DFT results

Q: What does r2SCAN+rVV10 give for SrAl2Te2Se2 in Cccm?
A: The V/N is 30.1 Å³ per atom.

Q: What does r2SCAN+rVV10 give for Zn3WN4 in Pmn21?
A: The ρ_calc is 7.48 g/cm3, the energy relative to competing phases is -172 meV/atom and the cohesive energy is 4.52 eV atom⁻¹.

Task: estimate the r2SCAN+rVV10 result for Sc2In2N in R-3m.
Answer: bulk modulus K 94 GPa

Q: What does r2SCAN give for Co4Al3Sn in R-3m?
A: The maximum atomic magnetic moment μ_max is 0.87 Bohr magnetons, the magnetisation μ0M is 0.00 T, the absolute spin polarisation at the Fermi level is 0.00 % and the ferromagnetic stabilization energy relative to the lowest competing magnetic order is -9 meV per magnetic atom.